Calculated properties

tetragonal Cd4HgSeTe4 (I-4), -2.4% uniaxial strain parallel to [110] by r2SCAN -> volume 33.7 Å³/atom